Relaxed structures from a DFT study of S on O's site next to interstitial Na in SiO2 (P3221)

They can include metastable forms and reference structures, such as a clean host or a free molecule. Learned potentials proposed many of the starting structures, and made any amorphous part.

A periodic cell (NaO95SSi48, net moment 1 μB), relaxed in HSE06:
145
Lattice="-12.4556 4.3147 0 -2.4911 -12.9442 0 7.4733 4.3147 10.9336" pbc="T T T"
Si -1.182 -2.042 0.013
Si -11.046 -1.934 0.001
Si -8.748 2.196 0.025
Si -3.607 -6.38 0.058
O -12.215 -6.727 0.563
O -7.179 -6.01 0.639
O -4.806 -10.428 0.702
Na -11.843 -4.574 0.736
O -4.768 -1.742 0.74
O -7.302 2.448 0.679
O -9.862 -6.07 0.805
O -2.247 -5.98 0.834
O -9.668 -1.627 0.751
O -12.252 2.543 0.788
O -2.36 -11.316 1.003
O -4.73 -6.819 1.124
O -7.237 -2.558 1.081
O -2.287 -2.528 1.083
O -12.189 -2.371 1.084
O -4.798 1.774 1.087
O -9.794 1.749 1.171
Si -10.951 -7.155 1.624
Si -3.714 -10.924 1.772
Si -6.174 -6.526 1.784
Si -8.622 -2.233 1.831
Si -3.688 -2.245 1.827
Si -6.216 2.049 1.795
Si -1.151 -6.514 1.877
Si -11.217 1.978 1.894
O -1.543 -7.986 2.417
O -6.717 -7.889 2.447
O -9.342 4.593 2.433
O 0.721 -3.759 2.466
O -9.23 -3.589 2.451
O -4.166 -3.622 2.513
O -6.647 0.697 2.552
O -1.722 0.71 2.555
O -3.461 -9.726 2.815
O -6.043 -5.396 2.931
O -6.1 3.247 2.862
O -8.43 -1.162 3.011
O -3.546 -1.114 2.967
O -1.028 -5.521 3.129
S -11.448 -5.643 3.207
O 1.305 -1.361 3.175
Si -2.513 -8.658 3.545
Si -7.668 -8.58 3.553
Si -5.086 -4.314 3.643
Si -0.12 -4.324 3.724
Si -10.016 -4.233 3.714
Si -7.533 -0.011 3.691
Si -2.638 0.011 3.677
Si -10.165 4.13 3.709
O -3.411 -7.491 4.192
O -8.604 -7.473 4.251
O -5.978 -3.196 4.382
O -1.073 -3.2 4.371
O 1.397 0.984 4.381
O -8.511 1.054 4.392
O -3.583 1.113 4.376
O -10.833 -3.058 4.466
O -1.664 -9.371 4.706
O -4.149 -5.035 4.74
O -8.945 -4.878 4.74
O -4.264 3.655 4.675
O -6.568 -0.667 4.803
O -1.695 -0.677 4.789
O 0.859 -4.899 4.867
O -9.187 3.55 4.868
Si -3.626 -6.419 5.376
Si -8.637 -6.324 5.384
Si 1.291 2.202 5.427
Si -3.714 2.341 5.416
Si -6.129 -2.049 5.504
Si -1.187 -2.035 5.488
Si -8.675 2.182 5.532
Si 1.364 -6.252 5.589
O -7.177 -6.194 6.042
O -2.266 2.734 6.011
O -2.246 -6.127 6.151
O 0.246 -1.781 6.174
O 2.65 2.473 6.241
O -4.733 -1.788 6.261
O -7.258 2.423 6.262
O -4.709 -7.007 6.42
O -9.719 -1.626 6.367
O 0.157 1.807 6.509
O -7.236 6.214 6.5
O 0.249 -6.768 6.638
O 2.712 -2.634 6.627
O -7.241 -2.511 6.574
O -2.233 -2.485 6.635
O -4.713 1.895 6.607
Si -6.114 -6.689 7.135
Si -1.26 2.187 7.145
Si -1.199 -6.528 7.309
Si 1.299 -2.257 7.299
Si -6.136 2.043 7.347
Si 3.813 2.066 7.268
Si -8.609 -2.227 7.37
Si -3.649 -2.243 7.364
O -1.946 0.87 7.753
O -4.185 4.937 7.868
O -1.682 -7.877 8.042
O 3.324 -7.922 8.008
O 0.764 -3.571 8.049
O 3.439 0.681 8.003
O -4.118 -3.612 8.064
O -6.486 0.661 8.11
O -5.922 -5.536 8.229
O -1.077 3.259 8.332
O -1.131 -5.343 8.401
O 1.496 -1.062 8.357
O 3.946 3.218 8.39
O 4.096 -5.463 8.543
O -3.509 -1.087 8.496
O -6.057 3.208 8.465
Si -5.119 -4.415 9.038
Si -2.513 0.076 9.012
Si 2.379 -8.625 9.109
Si -0.181 -4.275 9.146
Si 2.468 -0.013 9.088
Si -5.074 4.334 9.062
Si -0.143 4.319 9.104
Si -7.388 -0.072 9.231
O -6.245 -3.419 9.634
O 1.419 -7.534 9.8
O -1.257 -0.541 9.803
O 1.557 1.089 9.827
O -1.134 5.346 9.849
O -5.947 5.452 9.816
O -1.09 -3.182 9.896
O 4.17 -3.306 10.011
O -3.388 1.053 9.998
O -4.052 3.657 10.117
O -4.268 -5.096 10.221
O 0.765 -5.019 10.218
O 3.389 -0.777 10.166
O 0.788 3.576 10.189
O 5.8 3.628 10.234
O -6.413 -0.848 10.285
Si -1.11 -1.827 10.788
Si 1.255 -6.381 10.915
Si -6.198 -2.376 10.858
Si 1.322 2.245 10.919

A periodic cell (NaO95SSi48, charge -1), relaxed in HSE06:
145
Lattice="-12.4556 4.3147 0 -2.4911 -12.9442 0 7.4733 4.3147 10.9336" pbc="T T T"
Si -3.721 -6.056 0
Si -8.669 -6.345 0.062
Si -8.616 2.272 0.122
O -4.727 -2.619 0.376
O -2.119 -6.164 0.552
O -9.725 -1.804 0.638
O -4.776 -10.373 0.708
O -12.322 2.463 0.73
O -12.25 -6.085 0.755
O -7.265 -6.108 0.803
Na -4.057 -0.484 0.837
O -7.295 2.709 0.942
O -2.294 -11.149 1.042
Si -3.677 -3.793 1.002
O -2.287 -2.875 1.001
O -7.292 -2.671 1.01
O -9.767 -6.814 1.147
O -12.143 -2.645 1.103
O -9.797 1.826 1.117
O -4.809 1.838 1.066
O -4.727 -6.73 1.153
Si -1.154 -6.656 1.711
Si -3.692 -10.89 1.8
Si -8.676 -2.311 1.752
Si -11.221 2.053 1.838
Si -11.185 -6.56 1.863
Si -6.144 -6.584 1.875
Si -6.166 2.102 1.921
O -1.686 -7.999 2.424
O -1.711 0.679 2.444
O -6.608 -8.002 2.517
O -9.199 -3.637 2.498
O -6.668 0.69 2.497
O -11.673 -7.93 2.555
O -4.129 -3.918 2.564
O 0.812 -3.63 2.568
O -8.482 -1.142 2.838
O -3.545 -9.75 2.927
O -1.001 -5.539 2.865
O 1.372 -1.07 2.913
O -11.039 -5.428 3.004
O -6.111 -5.521 3.1
O -5.888 3.128 3.119
S -4.101 -1.039 3.314
Si -2.605 -8.622 3.579
Si -0.185 -4.376 3.602
Si -7.598 -0.036 3.603
Si -7.498 -8.605 3.719
Si -5.11 -4.401 3.717
Si -10.086 -4.31 3.663
Si -10.133 4.31 3.654
Si -2.539 0.11 3.758
O -1.285 -3.345 4.165
O -8.563 1.091 4.238
O -8.502 -7.493 4.319
O -3.519 -7.506 4.3
O -6.037 -3.26 4.39
O -11 -3.199 4.382
O 1.403 1.098 4.382
O -2.934 1.463 4.57
O -1.649 -9.286 4.695
O -1.43 -0.677 4.675
O -9.117 -4.983 4.766
O 0.724 -5.028 4.781
O -6.789 -0.727 4.803
O -9.202 3.58 4.751
O -4.195 -5.03 4.896
O -4.079 3.799 4.919
Si -1.246 -2.156 5.259
Si -8.668 2.203 5.402
Si 1.269 2.304 5.442
Si -8.655 -6.362 5.459
Si -3.669 -6.422 5.486
Si 1.281 -6.361 5.494
Si -6.197 -2.072 5.474
Si -3.54 2.456 5.646
O 0.263 -2.248 5.812
O -7.236 2.47 6.083
O 2.693 2.58 6.142
O -2.255 -6.218 6.228
O -7.253 -6.145 6.219
O -9.773 -1.769 6.236
O -4.855 -1.789 6.309
O -2.297 -2.487 6.443
O 2.758 -2.63 6.527
O -4.741 1.792 6.503
O -7.279 6.118 6.532
O -4.735 -6.926 6.58
O 0.245 -6.858 6.628
O -7.295 -2.537 6.58
O 0.168 1.936 6.553
O -2.333 2.861 6.635
Si 1.266 -2.313 7.046
Si -6.164 2.053 7.22
Si 3.766 2.115 7.247
Si -6.137 -6.602 7.29
Si -1.161 -6.57 7.349
Si -3.662 -2.264 7.263
Si -8.66 -2.177 7.339
Si -1.145 2.153 7.455
O 1.196 -0.851 7.707
O -4.062 -3.644 8.003
O -6.645 0.746 8.007
O -1.615 0.716 8.008
O 3.243 0.807 8.008
O -4.063 4.98 8.027
O 3.367 -7.839 8.145
O 0.834 -3.487 8.055
O -1.551 -7.899 8.174
O -6.032 3.269 8.273
O 3.945 3.314 8.315
O -5.978 -5.413 8.37
O -1.038 -5.326 8.369
O 3.922 -5.302 8.41
O -3.437 -1.14 8.397
O -0.832 3.152 8.682
Si 2.097 -0.05 8.768
Si 2.378 -8.608 9.135
Si -5.02 -4.339 9.095
Si -0.118 -4.227 9.105
Si -2.553 -0.005 9.101
Si -5.087 4.297 9.059
Si -7.595 0.112 9.167
Si 0.119 4.27 9.321
O 1.051 0.957 9.506
O 2.773 -1.104 9.726
O -3.534 1.098 9.742
O -6.006 5.465 9.668
O -5.939 -3.252 9.845
O 1.404 -7.557 9.907
O -1.067 -3.18 9.867
O 3.999 -3.134 9.946
O -0.78 5.32 10.132
O -4.087 -5.099 10.17
O 0.822 -4.967 10.187
O -6.606 -0.714 10.16
O -4.247 3.573 10.231
O -1.656 -0.662 10.276
O 1.147 3.493 10.324
O 5.608 3.526 10.332
Si 1.251 1.921 10.777
Si 1.29 -6.293 10.929
Si -6.16 -2.052 10.908
Si 6.216 2.13 10.924
Si -3.684 2.214 10.892

A periodic cell (NaO95SSi48, net moment 1 μB), relaxed in DD-r2SCAN (41.7% exact exchange):
145
Lattice="-12.2604 4.2471 0 -2.4521 -12.7414 0 7.3562 4.2471 10.7833" pbc="T T T"
Si -1.161 -1.987 0.018
Si -10.873 -1.87 0.008
Si -8.605 2.169 0.028
Si -3.544 -6.258 0.069
O -11.976 -6.622 0.494
O -4.674 -10.273 0.637
O -7.013 -5.917 0.584
O -7.148 2.395 0.637
Na -11.615 -4.5 0.716
O -4.644 -1.725 0.686
O -9.476 -1.594 0.705
O -12.012 2.497 0.731
O -9.659 -5.991 0.838
O -2.168 -5.877 0.794
O -2.266 -11.143 1.054
O -7.08 -2.514 1.105
O -2.203 -2.487 1.125
O -11.958 -2.334 1.119
O -4.671 1.76 1.118
O -4.614 -6.724 1.16
O -9.599 1.697 1.192
Si -10.771 -7.07 1.584
Si -3.65 -10.78 1.752
Si -6.073 -6.45 1.76
Si -8.479 -2.21 1.806
Si -3.625 -2.236 1.809
Si -6.107 1.99 1.776
Si -1.127 -6.426 1.864
Si -11.032 1.923 1.864
O -1.558 -7.886 2.364
O -6.654 -7.807 2.371
O 0.679 -3.73 2.41
O -9.11 -3.558 2.382
O -4.131 -3.612 2.446
O -9.251 4.508 2.358
O -6.552 0.629 2.483
O -1.741 0.653 2.478
O -3.453 -9.612 2.821
O -5.99 -5.352 2.925
O -6.04 3.148 2.874
O -8.33 -1.174 3.008
O -3.538 -1.139 2.971
O -1.04 -5.463 3.126
O 1.258 -1.369 3.148
S -11.294 -5.582 3.164
Si -2.515 -8.521 3.504
Si -7.586 -8.446 3.506
Si -5.046 -4.25 3.595
Si -7.443 -0.01 3.643
Si -2.641 0.008 3.629
Si -10.047 4.075 3.647
Si -0.15 -4.251 3.679
Si -9.89 -4.158 3.653
O -3.402 -7.344 4.114
O -8.499 -7.315 4.162
O -5.92 -3.105 4.284
O -1.093 -3.116 4.287
O 1.32 0.993 4.292
O -8.4 1.09 4.285
O -3.565 1.136 4.285
O -10.706 -2.969 4.354
O -4.222 3.648 4.649
O -1.671 -9.189 4.679
O -4.125 -4.924 4.717
O -8.842 -4.761 4.706
O 0.822 -4.778 4.835
O -6.505 -0.618 4.787
O -1.703 -0.629 4.757
O -9.065 3.546 4.809
Si -3.572 -6.299 5.312
Si -8.5 -6.202 5.312
Si -3.657 2.333 5.346
Si -6.029 -1.999 5.435
Si -1.169 -1.979 5.418
Si -8.531 2.187 5.442
Si 1.265 2.182 5.357
Si 1.347 -6.133 5.507
O -7.033 -6.09 5.926
O -2.201 2.701 5.903
O -2.178 -6.021 6.037
O -4.618 -1.758 6.142
O 0.273 -1.742 6.06
O -7.108 2.409 6.134
O 2.636 2.43 6.131
O -9.522 -1.611 6.236
O -4.603 -6.898 6.383
O -7.089 6.111 6.449
O -7.082 -2.489 6.532
O 0.182 1.772 6.465
O 0.277 -6.666 6.577
O 2.706 -2.578 6.555
O -2.161 -2.448 6.589
O -4.608 1.873 6.553
Si -6.027 -6.611 7.043
Si -1.247 2.127 7.05
Si -1.178 -6.457 7.207
Si 1.281 -2.253 7.192
Si -6.042 1.993 7.245
Si 3.754 1.998 7.177
Si -8.47 -2.225 7.273
Si -3.589 -2.232 7.271
O -1.959 0.808 7.589
O -4.17 4.813 7.721
O -1.694 -7.813 7.875
O 3.233 -7.845 7.865
O -4.093 -3.598 7.921
O 0.725 -3.583 7.87
O -6.424 0.604 7.95
O 3.35 0.607 7.856
O -5.88 -5.502 8.171
O -1.142 -5.319 8.333
O 1.436 -1.114 8.301
O -1.104 3.146 8.272
O 3.854 3.108 8.328
O -3.482 -1.108 8.423
O -5.997 3.11 8.397
O 3.992 -5.423 8.465
Si -5.079 -4.359 8.923
Si -2.511 0.083 8.879
Si -5.042 4.267 8.941
Si 2.302 -8.497 8.991
Si -0.202 -4.216 9.009
Si 2.389 -0.025 8.969
Si -0.175 4.239 8.977
Si -7.306 -0.078 9.103
O -6.186 -3.345 9.489
O 1.352 -7.382 9.629
O 1.491 1.109 9.644
O -5.908 5.409 9.64
O -1.087 -3.084 9.699
O -1.263 -0.472 9.699
O -1.147 5.293 9.673
O 4.077 -3.216 9.835
O -3.378 1.083 9.823
O -4.03 3.657 10.027
O -4.23 -4.991 10.118
O 0.738 -4.895 10.11
O 3.297 -0.718 10.086
O 0.756 3.562 10.087
O 5.675 3.618 10.144
O -6.335 -0.809 10.171
Si -1.073 -1.773 10.629
Si -6.094 -2.327 10.714
Si 1.248 -6.257 10.762
Si 1.31 2.229 10.765

A periodic cell (NaO95SSi48, charge -1), relaxed in DD-r2SCAN (41.7% exact exchange):
145
Lattice="-12.2604 4.2471 0 -2.4521 -12.7414 0 7.3562 4.2471 10.7833" pbc="T T T"
Si -8.533 -6.223 0.042
Si -8.478 2.27 0.112
O -4.621 -2.591 0.284
O -2.068 -6.153 0.488
O -4.66 -10.199 0.636
O -9.528 -1.793 0.583
O -12.017 -5.998 0.664
O -7.122 -6.009 0.742
Na -4 -0.46 0.749
O -12.082 2.445 0.658
Si -3.584 -3.732 0.946
O -7.138 2.692 0.88
O -2.218 -10.982 1.047
O -2.212 -2.822 0.979
O -7.131 -2.639 1.047
O -9.58 -6.725 1.142
O -4.615 -6.646 1.139
O -11.911 -2.586 1.128
O -9.601 1.789 1.138
O -4.694 1.812 1.064
Si -1.14 -6.595 1.676
Si -8.537 -2.304 1.73
Si -3.63 -10.734 1.751
Si -11.012 -6.487 1.804
Si -6.037 -6.506 1.822
Si -11.044 1.998 1.795
Si -6.063 2.058 1.88
O -1.722 0.639 2.348
O -6.536 -7.913 2.431
O -1.645 -7.94 2.377
O -9.087 -3.624 2.438
O -6.618 0.663 2.408
O -11.537 -7.85 2.452
O -4.097 -3.89 2.468
O 0.743 -3.617 2.465
O -1.073 -5.478 2.824
O -8.397 -1.156 2.83
O -3.513 -9.632 2.902
O 1.307 -1.098 2.899
O -10.91 -5.388 2.963
O -6.028 -5.475 3.058
O -5.816 3.042 3.104
S -4.086 -1.064 3.197
Si -2.592 -8.494 3.528
Si -0.249 -4.312 3.52
Si -7.521 -0.027 3.541
Si -9.983 -4.255 3.603
Si -5.058 -4.328 3.639
Si -10.017 4.242 3.583
Si -7.413 -8.463 3.651
Si -2.561 0.112 3.652
O -1.318 -3.256 4.057
O -8.412 -7.346 4.211
O -3.496 -7.346 4.178
O -8.466 1.111 4.154
O -5.988 -3.188 4.275
O -10.895 -3.133 4.275
O 1.338 1.12 4.264
O -3.005 1.474 4.391
O -1.482 -0.623 4.619
O -1.685 -9.108 4.694
O -9.042 -4.886 4.737
O 0.65 -4.928 4.708
O -6.702 -0.674 4.744
O -9.085 3.573 4.7
O -4.147 -4.907 4.829
O -4.038 3.801 4.866
Si -1.237 -2.097 5.159
Si -8.536 2.203 5.321
Si -8.533 -6.258 5.379
Si -3.606 -6.295 5.382
Si 1.247 -6.241 5.391
Si -6.094 -2.02 5.369
Si 1.254 2.277 5.366
Si -3.482 2.449 5.529
O 0.288 -2.186 5.628
O -7.099 2.449 5.966
O 2.702 2.524 5.994
O -7.116 -6.052 6.083
O -2.18 -6.116 6.08
O -9.587 -1.727 6.059
O -4.738 -1.765 6.163
O -2.212 -2.448 6.386
O -4.628 1.792 6.441
O -2.212 2.8 6.429
O -4.626 -6.813 6.496
O 2.726 -2.557 6.461
O -7.146 -2.497 6.494
O 0.239 1.865 6.526
O -7.134 5.986 6.484
O 0.283 -6.731 6.573
Si 1.213 -2.306 6.907
Si -6.066 2 7.109
Si 3.698 2.03 7.141
Si -6.043 -6.534 7.166
Si -1.149 -6.497 7.233
Si -3.6 -2.257 7.153
Si -8.533 -2.165 7.191
Si -1.115 2.088 7.34
O 1.06 -0.897 7.631
O -4.032 -3.64 7.839
O 0.749 -3.523 7.826
O -6.561 0.668 7.818
O 3.118 0.728 7.844
O -4.032 4.835 7.845
O 3.256 -7.766 7.928
O -1.648 0.674 7.854
O -1.562 -7.845 7.988
O -5.979 3.159 8.212
O 3.83 3.198 8.235
O -5.918 -5.391 8.282
O -1.089 -5.309 8.307
O 3.819 -5.27 8.299
O -3.427 -1.17 8.315
Si 1.966 -0.067 8.642
O -0.88 3.074 8.579
Si -4.989 -4.277 8.95
Si -5.034 4.22 8.923
Si 2.3 -8.476 8.97
Si -0.167 -4.171 8.95
Si -2.565 -0.006 8.971
Si -7.511 0.102 8.995
Si 0.077 4.197 9.172
O 0.962 0.983 9.347
O -5.927 5.419 9.479
O -5.905 -3.158 9.626
O -3.534 1.113 9.573
O 1.355 -7.397 9.709
O -1.078 -3.075 9.66
O 3.895 -3.032 9.687
O 2.596 -1.069 9.658
O -0.792 5.292 9.926
O -6.549 -0.658 10.042
O -4.078 -4.96 10.074
O 0.779 -4.839 10.055
O -4.194 3.562 10.118
O -1.672 -0.606 10.162
O 1.093 3.462 10.197
O 5.509 3.516 10.181
Si 1.225 1.9 10.624
Si -6.067 -2.001 10.728
Si 3.693 -1.715 10.746
Si 6.135 2.132 10.742
Si -3.621 2.202 10.74
Si 1.276 -6.164 10.752

A periodic cell (NaO95SSi48, net moment 1 μB), relaxed in r2SCAN:
145
Lattice="-12.2978 4.2601 0 -2.4596 -12.7802 0 7.3787 4.2601 10.8319" pbc="T T T"
Si -1.157 -1.983 0.016
Si -10.903 -1.856 0.004
Si -8.621 2.181 0.03
Si -3.547 -6.266 0.066
O -11.97 -6.62 0.46
O -6.976 -5.926 0.542
O -4.647 -10.302 0.613
O -7.14 2.41 0.619
O -4.628 -1.729 0.664
O -9.477 -1.582 0.68
O -12.015 2.508 0.705
O -2.142 -5.882 0.765
Na -11.583 -4.501 0.751
O -9.623 -6.039 0.901
O -2.225 -11.171 1.104
O -7.076 -2.534 1.132
O -4.588 -6.761 1.196
O -2.177 -2.504 1.156
O -11.966 -2.336 1.152
O -9.598 1.686 1.222
O -4.649 1.764 1.151
Si -10.796 -7.113 1.596
Si -3.647 -10.821 1.766
Si -6.076 -6.481 1.761
Si -3.627 -2.255 1.818
Si -8.502 -2.221 1.812
Si -6.113 1.986 1.787
Si -1.127 -6.448 1.873
Si -11.058 1.917 1.871
O -6.684 -7.855 2.348
O -9.324 4.501 2.337
O -1.575 -7.925 2.362
O 0.675 -3.767 2.401
O -4.141 -3.652 2.438
O -9.155 -3.586 2.366
O -6.567 0.599 2.473
O -1.742 0.623 2.467
O -3.496 -9.652 2.865
O -6.077 3.139 2.915
O -6.03 -5.385 2.953
O -8.381 -1.19 3.041
O -3.572 -1.157 3.004
S -11.339 -5.622 3.19
O -1.072 -5.489 3.159
O 1.232 -1.395 3.181
Si -7.614 -8.469 3.52
Si -2.541 -8.542 3.527
Si -5.074 -4.263 3.61
Si -2.658 0.008 3.643
Si -0.165 -4.262 3.694
Si -9.939 -4.174 3.664
Si -7.477 -0.007 3.657
Si -10.107 4.089 3.661
O -3.442 -7.347 4.125
O -8.538 -7.317 4.162
O -5.965 -3.094 4.272
O -1.122 -3.11 4.287
O -10.776 -2.965 4.341
O 1.283 1.007 4.3
O -8.444 1.121 4.273
O -3.592 1.16 4.277
O -1.683 -9.188 4.726
O -8.874 -4.745 4.745
O -4.224 3.694 4.685
O -4.15 -4.909 4.767
O -6.537 -0.592 4.833
O -1.714 -0.605 4.801
O -9.102 3.593 4.84
O 0.816 -4.768 4.874
Si -3.582 -6.303 5.347
Si -8.519 -6.206 5.337
Si -1.17 -1.978 5.445
Si 1.27 2.2 5.388
Si -3.658 2.353 5.367
Si 1.35 -6.148 5.526
Si -6.045 -1.996 5.456
Si -8.552 2.214 5.456
O -7.028 -6.085 5.933
O -2.181 2.717 5.917
O -2.161 -6.021 6.051
O -4.606 -1.753 6.141
O 0.294 -1.737 6.072
O -7.104 2.445 6.13
O 2.668 2.451 6.142
O -9.526 -1.615 6.231
O -4.594 -6.918 6.45
O 0.21 1.77 6.532
O -7.084 6.118 6.501
O 0.3 -6.705 6.626
O 2.742 -2.591 6.597
O -7.077 -2.515 6.582
O -2.145 -2.471 6.642
O -4.599 1.874 6.595
Si -6.048 -6.634 7.082
Si -1.247 2.118 7.09
Si -1.178 -6.494 7.242
Si 1.292 -2.276 7.222
Si 3.771 1.99 7.213
Si -3.6 -2.251 7.302
Si -8.493 -2.246 7.3
Si -6.059 1.994 7.268
O -1.971 0.774 7.595
O -4.201 4.801 7.727
O -1.712 -7.876 7.879
O 3.234 -7.899 7.875
O -4.122 -3.639 7.93
O 0.73 -3.637 7.871
O -6.458 0.58 7.946
O 3.352 0.574 7.868
O -5.941 -5.54 8.25
O -1.137 3.125 8.346
O -1.158 -5.369 8.403
O 1.419 -1.148 8.368
O 3.848 3.091 8.396
O 3.975 -5.456 8.516
O -3.517 -1.129 8.479
O -6.037 3.098 8.456
Si -2.535 0.08 8.915
Si 2.298 -8.526 9.034
Si -5.113 -4.374 8.972
Si -0.202 -4.238 9.045
Si 2.379 -0.028 9.011
Si -0.188 4.245 9.019
Si -5.076 4.283 8.977
Si -7.345 -0.076 9.132
O -6.226 -3.339 9.531
O 1.333 -7.392 9.653
O -1.1 -3.083 9.713
O 1.465 1.13 9.656
O -1.171 5.324 9.696
O -5.96 5.444 9.655
O 4.06 -3.202 9.841
O -1.277 -0.448 9.768
O -3.418 1.107 9.843
O -4.048 3.71 10.091
O -4.243 -4.985 10.183
O 0.754 -4.881 10.177
O -6.36 -0.782 10.227
O 3.298 -0.683 10.164
O 0.759 3.603 10.157
O 5.692 3.66 10.214
Si -1.052 -1.778 10.677
Si 1.268 -6.268 10.812
Si -6.097 -2.313 10.767
Si 1.32 2.243 10.812
